Simulation summary

According to HSE06, interstitial H in non-crystalline InGaZnO4 (structure 8, 168 atoms per cell, EF = EC, μ = ½E(H2)) (remark: a learned potential made the glass; the activation energy is too high, to judge by measurements; corrected for the glass's own relaxation) has an E_form,min + E_mig (long-range), charge +1 of 0.30 eV. At the r2SCAN level, hydrogen interstitial defect in amorphous In-Ga-Zn oxide of metal composition In:Ga:Zn = 3:2:1 (structure 1, 174 atoms per cell, EF = EC, μ = ½E(H2)) (remark: a learned potential made the glass; the activation energy is too high, to judge by measurements) shows an E_form,min + E_mig (long-range), charge +1 of -0.07 eV. According to HISS, an O vacancy in amorphous Ga2O3 (180-atom sample no. 1, Fermi level at the conduction band minimum, against ½O2) (remark: a learned potential made the glass; not checked against measurements) has an E_form,min + E_mig (long-range), charge +2 of 6.79 eV. According to HSE06, interstitial H in amorphous Ga-Zn oxide (Ga:Zn = 1:2) (156-atom sample no. 6, Fermi level at the conduction band minimum, against ½H2) (remark: a learned potential made the glass; the activation energy is too high, to judge by measurements) has an E_form,min + E_mig (long-range), charge +1 of 0.64 eV. According to HSE06, interstitial H in amorphous In-Ga oxide (In:Ga = 3:1) (180-atom sample no. 7, Fermi level at the conduction band minimum, against ½H2) (remark: a learned potential made the glass; the activation energy is too high, to judge by measurements) has an E_form,min + E_mig (long-range), charge +1 of -0.04 eV. According to DD-PBE0, hydrogen interstitial defect in amorphous In-Ga-Zn oxide of metal composition In:Ga:Zn = 10:1:1 (structure 7, 177 atoms per cell, EF = EC, μ = ½E(H2)) (remark: a learned potential made the glass; the activation energy is too high, to judge by measurements) has an E_form,min + E_mig (long-range), charge +1 of -0.03 eV. According to HSE06 (relaxed in HSE06), hydrogen interstitial defect in amorphous In-Ga-Zn oxide of metal composition In:Ga:Zn = 4:1:1 (structure 6, 174 atoms per cell, EF = EC, μ = ½E(H2)) (remark: a learned potential made the glass; the activation energy is too high, to judge by measurements) has an E_form,min + E_mig (long-range), charge +1 of -0.08 eV. According to HSE06, interstitial H in non-crystalline In-Sn oxide of metal ratio In:Sn = 9:1 (structure 6, 153 atoms per cell, EF = EC, μ = ½E(H2)) (remark: a learned potential made the glass; the activation energy is too high, to judge by measurements on In-Ga-Zn oxides) has an E_form,min + E_mig (long-range), charge +1 of -0.42 eV.